DFT results

Crystal & Case & Functional & r(B–C) for the bond being formed [Å] & MBO of the forming B–C bond \\
\hline
transition state for the gas-phase ligand-exchange reaction Ga(CH3)3 + BCl3 → Ga(CH3)2Cl + BCl2CH3 & on the S = 0 spin surface & ωB97X-D3(BJ) & 2.38 & 0.29 \\